First-principles data

reaction Mo(OH)* → Mo* + OH* on Si-terminated tetragonal MoSi2(112) by rev-vdW-DF2 (remark: the saddle is mainly another motion than the bond's breaking) => transition-state Mo–O bond length for the bond being broken 4.15 Å, absolute value of the transition-state imaginary frequency, frozen slab 372 1/cm, q_ads(TS), net Bader charge -0.81 e, ΔE_ZPE‡ for the forward reaction -0.01 eV
MoO(OH)Br2* fragmentation step giving MoOBr2* + OH* on an Mo(111) slab by rev-vdW-DF2 => transition-state Mo–O bond length for the bond being broken 2.72 Å, absolute value of the transition-state imaginary frequency, frozen slab 91 1/cm, q_ads(TS), net Bader charge -1.99 e, ΔE_ZPE‡ for the forward reaction -0.02 eV